Simulation summary

## Ag3Te (P63/mmc), (0001) surface, 9.5 Å film
PBEsol results
density of states N(E) averaged over approximately EF ± 0.2 eV: 0.306 states/eV per atom